| Crystal | Space group | Case | Method | Remark | Result |
|---|---|---|---|---|---|
| adsorbed Re monomer on clean θ-TaN(0001) (Ta-terminated) | - | - | rev-vdW-DF2 | - | adatom–Ta bond length (shortest) at the most stable site 2.51 Å; perpendicular height over the clean surface's highest atom, in the most favorable site 1.87 Å; q_Bader at the most stable adsorption site -0.77 e; abs(μ_spin) on the adatom (Hirshfeld, lowest site) 0.00 Bohr magnetons |
| MgO | - | C_O center, spin-polarized, total moment 1 μB at charge state +3 and 2 μB at charge state +2, not the lowest-energy structure but a metastable one at charge state +3 | HSE06 hybrid DFT | it has rearranged away from the named sites; one charge is never the lowest (negative U) | charge-state transition level (3+/2+) referenced to the VBM 1.29 eV; charge-state transition level (3+/2+) under the CBM 5.25 eV |
| amorphous In-Ga-Zn-O (In:Ga:Zn = 1:4:1) | - | O atom (bonded to 3 Ga and 1 Zn; 2.82 Å from the defect) at an O vacancy holding two H (charge 0; as two H on metals; the missing O was bonded to 1 In, 1 Ga and 1 Zn; nearest metals Zn at 2.1 Å, Ga at 2.2 Å, In at 2.6 Å, Ga at 2.8 Å and Zn at 3.1 Å) | HSE06 on r2SCAN geometries | such values missed their lab check; a learned potential made the glass | ¹⁷O quadrupolar coupling constant C_Q 2.41 MHz |
| formation of Hhfac* and OH* from hfac* and H2O* on Ir(100) | - | Hhfac: hexafluoroacetylacetone (enol), hfac: hexafluoroacetylacetonate | harmonic transition-state theory on RPBE//rev-vdW-DF2 | - | log10 of the reverse reaction rate per site in s⁻¹ at unit coverages and 300 °C 9.4 |
| amorphous oxide of In and Zn in the atomic ratio 2:1 | - | O atom (bonded to 3 In and 1 Zn; 3.57 Å from the defect) at an O vacancy (charge 0; the missing O was bonded to 1 In and 3 Zn; nearest metals Zn at 1.9 Å, In at 2.2 Å, Zn at 2.3 Å, Zn at 2.3 Å and In at 3.3 Å) | HSE06 on r2SCAN geometries | such values missed their lab check; a learned potential made the glass; includes a lasting rearrangement of the glass; the sign means little, as η is near 1 | ¹⁷O quadrupolar coupling constant C_Q -1.43 MHz |
| reaction ScCp2* + H* → Sc(Cp)* + CpH* on Sc/Si-terminated ScSi(010) (axes c < a < b) | - | - | rev-vdW-DF2 | this method missed its lab check; the path's real top is probably higher; only an estimate, as no saddle converged | energy barrier measured from the isolated adsorbed reactants 2.46 eV |
| F on O's site in amorphous In-Ga-Zn oxide (In:Ga:Zn = 1:2:1) | - | at an O site originally bonded to Ga at 1.84 Å, Zn at 1.92 Å, In at 2.10 Å | HSE06 (relaxed in HSE06) | a learned potential made the glass; not checked against measurements; one site in one model; includes a lasting rearrangement of the glass | Fermi level, counted upwards from the conduction band minimum, at which the ion takes two electrons and parts into a neutral O vacancy and a distant ion (charge +1) 0.75 eV |
| amorphous Al2O3 surface at a coverage of 7.2 OH per nm² | - | surface Al atom (bonded to 5 O, and to N of the adsorbate; 1.9 Å below the adsorbate-free surface's top heavy atom) beside intact adsorbed (3-aminopropyl)triethoxysilane, surface coverage 0.45 nm⁻² | PBEsol ΔSCF on r2SCAN+rVV10 geometries | its lab check passed, but had no case like this; one small patch, and a learned potential made the glass; the surface is metastable, as it has a lower form; its calibration, in a metal, may not carry over | EB(Al 2p3/2) (adsorbate-free surface E_vac = 0, calibrated to one experimental line) 79.30 eV |
| hydrogen-terminated silicon (110) surface (one H per topmost atom) after uptake of 1.6 HF per square nanometer | - | recoil ejection of SiHF2 from the surface, T = 0 K, supercell area 1.25 nm², one trajectory following a 4.869 eV outward normal recoil of the whole SiHF2 species, with its Si atom 0.91 Å deeper than the topmost atom and 1 Si–Si bond to the surface | r2SCAN molecular dynamics | - | magnetisation integrated within the SiHF2 group's atomic spheres at t = 14.8 fs 0.00 Bohr magnetons; magnetisation integrated within the SiHF2 group's atomic spheres at t = 29.8 fs 0.00 Bohr magnetons; magnetisation integrated within the SiHF2 group's atomic spheres at t = 47.8 fs 0.00 Bohr magnetons; magnetisation integrated within the SiHF2 group's atomic spheres at t = 70.3 fs 0.00 Bohr magnetons; magnetisation integrated within the SiHF2 group's atomic spheres at t = 103.3 fs 0.00 Bohr magnetons |
| amorphous oxide of Ga and Zn in the atomic ratio 5:1 | - | O atom (neighbours Ga at 1.84 Å (which has 4 O), Ga at 1.86 Å (3 O), Zn at 2.00 Å (4 O); 2.42 Å from the defect) at an O vacancy holding one H (charge 0; as H on metal; the missing O was bonded to 2 Ga and 1 Zn; nearest metals Ga at 1.8 Å, Zn at 2.0 Å, Ga at 2.2 Å, Ga at 2.6 Å and Ga at 2.8 Å) | LAK on r2SCAN geometries | a learned potential made the glass; it may ionize in a larger cell; this form is never the stable one in HSE06 | site-projected s spin magnetisation (PAW sphere) 0.005 electrons; p spin population ρp inside the atom's PAW sphere 0.048 electrons |
| hydroxylated monoclinic HfO2(001), with 7.6 bridging OH per nm² | - | O atom (in C7H12HfNO; bonded to H and Hf, and to Hf of the surface) of the adsorbed product of the step O-Hf(C5H5)(NMe2)2* + H2O → O-Hf(C5H5)(NMe2)(OH)* + HNMe2 (earlier: HfCp(NMe2)3 binds at O-H and loses NMe2 as HNMe2), coverage 0.95 per nm² | r2SCAN on r2SCAN+rVV10 geometries | the product may have lower forms | Q_Bader of O (ground state) -1.28 e; final-state Bader charge of O, including the core-hole charge -0.83 e; gain in QTAIM electron population of the adsorbate due to the core hole (exaggerates the charge transfer) 0.20 |
| outward migration of carbon at the Ni/Si-terminated (010) surface of NiSi | - | cell axes b < a < c, 1.7 C per nm², starting at the favoured site 2.15–4.3 Å deep and ending at the favoured site ≤ 2.15 Å deep | rev-vdW-DF2 | not checked against measurements; metastable, as a structure with a displaced host atom lies lower; the saddle leads to a state with a displaced host atom; not the effective barrier, as the route passes a lower minimum that would trap the atom | ETS − EIS without zero-point energy 0.43 eV |
| elementary step SiH3Cl* → SiH3* + Cl* on RuSi(110) (CsCl structure, Ru/Si termination) precovered with 12.3 F nm⁻² | - | slab area 0.97 × 10⁻¹⁴ cm² per cell | optB88-vdW//rev-vdW-DF2 | the same calculation in rev-vdW-DF2 missed its lab check on clean surfaces' barriers; the surface itself rearranges; the layer rearranges into a lower form than its reference; the layer has a lower arrangement that the search missed; the barrier may be far too high, as the path may not begin at the reactant's lowest pose; counts from the reactant's rearranged layer; the top may be too high, as its layer is in a higher form than the reactant's; may include a further rebuilding of the surface; only an estimate, as no saddle converged | ETS − E(separately adsorbed products) 0.99 eV |
| CH3/IrSi(011) (b < a < c setting, Si-terminated) with 12.7 Si/nm² preadsorbed | - | slab area 1.57 × 10⁻¹⁴ cm² per cell | RPBE//rev-vdW-DF2 | the same calculation in rev-vdW-DF2 missed its lab check on clean surfaces | adsorbate binding energy (negative = attractive) -2.42 eV; change in adsorbate binding energy from the clean surface (positive = weakened, negative = strengthened) -0.12 eV |
| cerium substituted on the zirconium site at the 180° domain wall on (010) in ferroelectric Pca2_1 ZrO2 | - | tetragonal order reversed and polar layers in registry across the DW (local Pbca structure), defect charge 0, site (0, 0, 0) of the nonpolar reference cell, 1 defect/54 Å² of DW | r2SCAN on r2SCAN+rVV10 geometries | not checked against measurements | Eb to the domain wall (positive if attractive) 0.017 eV; magnitude of the defect energy difference between the two domains 0.000 eV |
| rhombohedral perovskite LaAlO3 | - | Si_Al–V_La center, charge -2, atom: Si with 6 O at 1.79 to 1.85 Å, part of the defect | PBEsol ΔSCF on r2SCAN geometries | such values missed their lab check; the frozen core may make Si's shifts 10 to 20% too large | Si 2p core-level binding energy shift relative to substitutional Si on the Al site in charge state +1 -0.29 eV |
| luzonite-type Ga3AlAs4 | - | Ru_Ga center, ordered alloy, chemical potentials referenced to the elemental phases | r2SCAN with HSE06 band edges | not checked against measurements | defect formation energy at mid-gap 2.39 eV; defect charge state q (EF at midgap) 0.00 e |
| Au_W substitutional defect in amorphous W36Si14N50 | - | averaged over sites | r2SCAN meta-GGA | a learned potential made the glass | Au Bader charge -0.32 e; volume of the Bader basin of Au 19.6 Å^3; local magnetic moment of Au 0 Bohr magnetons; minimum interatomic distance to Au 2.27 Å |
| monoclinic ZrO2 | P2_1/c, no. 14 | La_Zr–V_O center, global-minimum configuration found for each charge state | r2SCAN meta-GGA | not checked against measurements | charge-state transition level (0/1-) referenced to the VBM 3.82 eV; dε(0/-1)/dP, referenced to the VBM 13 meV/GPa; shift per unit pressure of the (0/-1) trap depth measured from the conduction band edge, EC − ET -12 meV/GPa |
| bixbyite In2O3 | - | Mo_In center, In site with C2 point symmetry, q = +2, N_unpaired = 1, no scattering by free carriers, 1×10²⁰ defects per cm³ | r2SCAN + T-matrix and Boltzmann transport | this method missed its lab check on dopants that give free carriers; the defect's scattering is probably a little low; leaves out scattering by the defect's spin or reorientation | mean defect-induced phonon scattering rate at 0.5 THz 0.026 ns⁻¹; mean defect-induced phonon scattering rate at 1 THz 0.38 ns⁻¹; mean defect-induced phonon scattering rate at 1.5 THz 1.9 ns⁻¹; mean defect-induced phonon scattering rate at 2 THz 6.9 ns⁻¹; mean defect-induced phonon scattering rate at 3 THz 57 ns⁻¹; mean defect-induced phonon scattering rate at 4 THz 69 ns⁻¹ |
| InP | - | Ir_In center, global-minimum configuration found for each charge state | HSE06 hybrid DFT | the spin is unsure | relaxation volume for q = -1, EF at the VBM -15.2 Å^3; charge-state -1 relaxation volume, Fermi level pinned to the conduction band edge -29.3 Å^3; sensitivity of the defect formation energy to biaxial tensile strain in the (001) plane, charge state -1, electron chemical potential at the VBM 61 meV/%; slope of defect formation energy vs. tensile strain, uniaxial stress along [110], charge -1, Fermi level at the valence band edge 30 meV/% |
| polar orthorhombic Hf0.5Zr0.5O2 (space group Pca2_1) with 6.25% of the cations replaced by Sr and 12.5% by Ta | - | zero pressure, one Hf13Zr13Ta4Sr2O64 SQS | HSE06 hybrid DFT | not checked against measurements | calculated band-gap energy (counting any defect levels) 5.23 eV |
| the aqueous cleavage of the Si-Si bond of Si(SiH3)F2-SiH3 (a cluster model of silicon) by OH⁻ | - | no further explicit waters, etchant at 1 mol/L, associative path | ωB97M-V/SMD//B3LYP-D4 | this method missed its lab check; with so few waters the separated reactants lie too high, so the etchant seems too reactive | ΔE_elec of the reactant complex vs. separated reactants -10.0 kJ mol⁻¹; electronic energy of the first intermediate (adduct) relative to the separated reactants -153.0 kJ mol⁻¹; relative electronic energy of TS2 (Si–Si scission, separated reactants = 0) -114.0 kJ mol⁻¹; electronic energy ΔE of intermediate 2 (after bond scission, with a new group bound to the centre) referenced to the free reactants -116.4 kJ mol⁻¹; TS3 electronic energy (H transfer, vs. free reactants) -112.6 kJ mol⁻¹; electronic energy of the post-reactive complex measured from the reactants at infinite separation -216.7 kJ mol⁻¹ |
| gaseous Ga(NH2)(NHtBu)2 | - | name: amidobis(tert-butylamido)gallium | G0W0@ωB97X-D3(BJ)//ωB97X-D3(BJ) | not checked against measurements | binding energy of the occupied level numbered 2 from the HOMO, degenerate sets counted once 8.7 eV; binding energy of the occupied level numbered 3 from the HOMO, degenerate sets counted once 9.7 eV; binding energy of the occupied level numbered 4 from the HOMO, degenerate sets counted once 11.0 eV; binding energy of the occupied level numbered 5 from the HOMO, degenerate sets counted once 11.3 eV; binding energy of the occupied level numbered 6 from the HOMO, degenerate sets counted once 12.0 eV; binding energy of the occupied level numbered 7 from the HOMO, degenerate sets counted once 12.2 eV |
| H_i defect in amorphous In-W-Zn oxide, cation ratio In:W:Zn = 3:1:2 | - | sample #5, 155 atoms | HISS + transition-state theory with r2SCAN prefactors | a learned potential made the glass; the activation energy is too high, to judge by measurements on In-Ga-Zn oxides | log10 D (cm²/s) at 100 °C, q = +1 -18.1; log10 D (cm²/s) at 200 °C, q = +1 -14.7; log10 D (cm²/s) at 300 °C, q = +1 -12.5; log10 D (cm²/s) at 400 °C, q = +1 -10.9 |
| an O vacancy with added N near the interface of monoclinic HfO2(001) on amorphous SiO2 | - | 0.6 Å into the amorphous SiO2 from interface 1 | HISS | one site in one model; not checked against measurements | dissociation energy for release of a free N atom, defect charge q = 0 in both initial and final states 4.75 eV; dissociation energy for release of a free N atom, defect charge q = -1 in both initial and final states 7.90 eV; binding energy (positive if bound) relative to a free N atom (Fermi level at the CBM of monoclinic HfO2) 7.90 eV |
| amorphous oxide of Ga and Zn in the atomic ratio 1:1 | - | O atom (bonded to 4 Zn at 1.91 to 2.03 Å), defect-free, melt-quenched sample 4 | r2SCAN meta-GGA | such values missed their lab check; a learned potential made the glass; the sign means little, as η is near 1 | ¹⁷O quadrupolar coupling constant C_Q -2.44 MHz; η (EFG) 0.97 |
| amorphous oxide of In and Ga in the atomic ratio 1:2 | - | O atom (bonded to 1 In and 2 Ga; 2.72 Å from the defect) at interstitial H (charge -1; as a hydroxyl; nearest metals Ga at 2.4 Å, Ga at 2.5 Å, Ga at 2.5 Å, In at 2.9 Å and Ga at 3.2 Å) | LAK on r2SCAN geometries | such values missed their lab check; a learned potential made the glass; metals trap two of the electrons, and in HSE06 such forms are almost never as stable as charge +1 | ¹⁷O quadrupolar coupling constant C_Q -5.92 MHz |
| P substituting for Mo at the coincidence interface of tetragonal MoSi2(110) with N-terminated WC-type TaN(0001) | - | one solute atom per 0.71 nm², matched at 4:9 surface cells, rotated by 0.1°, TaN strained by 2.8% and 2.5% | DFT (PBEsol) | not checked against measurements; an idealized interface, with no sites tried inside the TaN; the solute relaxes over 1 Å off that site | ΔE_seg for the lowest-energy segregation site, bulk MoSi2 substitutional reference (negative = attractive) -4.69 eV |
| gas-phase oxidative addition MoHCp(CO)2 + Si2H6 → MoH(SiH3)2Cp(CO)2 | - | - | ωB97M-V//ωB97X-D3(BJ) | this method missed its lab check on activation energies | enthalpic barrier at 298 K from infinitely separated reactants along the singlet reaction path -34.7 kJ mol⁻¹ |
| initially bare Ge(100), with buckled dimers (p(2×2)), then modified (added Cl: 6.3 per nm²) | - | recoil ejection of GeCl from the surface, kick along the outward normal to the group GeCl as a whole, which has 3 Ge-Ge bonds to the surface and whose Ge lies 2.03 Å below the highest atom, 1.28 nm² cell at 0 K, one trajectory after a recoil of 6.591 eV | r2SCAN molecular dynamics | - | normal component of the GeCl kinetic energy after 166.52 fs 1.04 eV; normal component of the GeCl kinetic energy after 202.25 fs 0.83 eV |
| ZnO (P63mc) with Hf on 6.25% of the Zn sites (2.6×10²¹ cm⁻³) | - | periodic array of neutral dopants, at the undoped r2SCAN lattice, site symmetry 3m | r2SCAN meta-GGA | the same calculation in HSE06 missed its lab check; another form is close in energy, and other methods may prefer it | spin-orbit correction to the optical effective mass m*_opt in a rigid-band model of the pristine host at equal electron density 0.0 % |